According to r2SCAN meta-GGA, hexagonal HfCoGa in P-62m, no. 189 has a K0 of 156 GPa. At the r2SCAN meta-GGA level, tetragonal CsMnSbSe4 in I-4, no. 82 shows a magnetization M of 0.00 Bohr magnetons per atom. At the r2SCAN+U+rVV10 level, cubic Cs2FeCl6 in Fm-3m, no. 225 shows a volumetric mass density of 3.49 g/cm³, an energy above the convex hull of competing phases of 66 meV per atom and a density of states at the Fermi energy of 0.54 per eV per atom. At the r2SCAN meta-GGA level, PrMn2As3O12 in P2 shows a ΔHf of -1.91 eV atom⁻¹. At the DFT (PBE) level, tetragonal K2MnCrS4 in I-4, no. 82 shows a ΔHf of -0.85 eV atom⁻¹. At the r2SCAN+rVV10 level, Cu2TaPN4 in I-4 shows a magnetization M of 0.00 Bohr magnetons per atom. According to r2SCAN meta-GGA, orthorhombic La4Sn9Ge in Amm2, no. 38 has a magnetization M of 0.00 Bohr magnetons per atom. At the r2SCAN meta-GGA level, hexagonal Be2ZrN2 in P63/mmc, no. 194 shows an atomic volume of 8.6 Å³ per atom. At the r2SCAN+rVV10 level, orthorhombic Si2O3(OH)2·2H2O in Fdd2, no. 43 shows a volumetric mass density of 1.71 g/cm³, an energy above the convex hull of competing phases of 38 meV per atom and a cohesive energy of 4.73 eV atom⁻¹. At the r2SCAN+U level, CrVO5 in Cc shows an atomic volume of 9.9 Å³ per atom. At the r2SCAN+U level, monoclinic V2O3F4 in Cc, no. 9 shows an elastic bulk modulus of 11 GPa, a shear modulus of 5 GPa and a modulus of elasticity in tension of 13 GPa. According to r2SCAN meta-GGA, tetragonal Mn3Co4Ga in P4/mmm, no. 123 has a magnetization M of 1.51 Bohr magnetons per atom.